Computed values

La4Zn4Mg3In (No. 6); PET-OMat-S (machine-learned potential); modulus of rigidity (Hill average): 13.94 GPa; Young's modulus E in the Hill approximation: 37.81 GPa; Hill-averaged Poisson ratio: 0.356; polycrystalline longitudinal elastic wave velocity vl: 3.389 km s⁻¹; transverse acoustic velocity vT in polycrystalline form: 1.603 km s⁻¹; Debye temperature derived from elastic moduli: 182.1 K